First-principles data

CsScF4 (space group I-4m2) by RPBE (remark: doubtful: it relaxed to a cell whose proportions differ from the given one's by over 8%) -> me* 0.73 m₀
Ge8SSe7 (space group Pm), -1.5% biaxial strain in the (001) plane by LAK -> me* 0.25 m₀
Mg6P3As (space group R-3m) by DFT (PBEsol) -> me* 0.29 m₀
Rb3Ca2Cl7 (space group I4/mmm) by DFT-LDA -> me* 0.42 m₀
SrCaGe (space group Pnma) by DFT (PBE) -> me* 0.23 m₀
Pb2SnTiO6 (space group Fm-3m) by DFT-LDA -> me* 0.27 m₀
YB3O6 (yttrium metaborate) (space group Ibam), +2.4% biaxial strain in the (100) plane by DFT (PBEsol) -> me* 0.94 m₀
MgZn2S2Se (space group P3m1) by DFT-LDA -> me* 0.16 m₀
Li2TaNbO6 (space group R3), +1.5% biaxial strain in the (0001) plane, other dimensions held by DFT (PBE) (remark: doubtful) -> me* 2.99 m₀
MoWTe4 (space group C2/m), -0.5% uniaxial strain along [010] by rVV10 (remark: doubtful) -> me* 0.52 m₀
BaLaBiH8 (space group C2) by DFT (PBEsol) -> me* 0.59 m₀
Pb2TlNbO6 (space group Amm2) by DFT (PBEsol) -> me* 0.54 m₀
HfSi3O8 (space group C2), -1.6% uniaxial strain along [001] by DFT (PBE) -> me* 0.60 m₀
SrC2N2S2 (space group C2/c), -3% biaxial strain in the (001) plane, other dimensions held by DFT (PBEsol) -> me* 1.30 m₀
Ag2BrI (space group C2/m), +1.2% shear strain between [010] and [100] by GFN1-xTB (tight binding) -> me* 0.42 m₀
In6P5As (space group C222), +1.2% biaxial strain in the (001) plane by r2SCAN+D3(BJ) -> me* 0.06 m₀
GeSi2O6 (space group C2) by DFT-LDA -> me* 0.59 m₀
rock-salt zinc oxide by AM05 -> me* 0.16 m₀ [observed: ZnO (phase not stated): electron mass = 0.24 m_e (single crystal, bare mass, above LO phonon frequency, Faraday effect)]
CdSiCS (space group P3m1), -1.5% uniaxial strain along [0001] by PW91 -> me* 0.32 m₀
cubic aluminum fluoride by WC -> me* 0.61 m₀
In3Al2P5 (space group R3m), +2.4% biaxial strain in the (0001) plane by DFT-LDA -> me* 0.08 m₀
LiMg5O3F5 (space group R3m) by DFT (PBEsol) -> me* 0.47 m₀
Y2In3GaN6 (space group Cm) by DFT (PBEsol) -> me* 0.22 m₀
BaPbTiSnO6 (space group P4/nmm) by TPSS (remark: doubtful) -> me* 0.48 m₀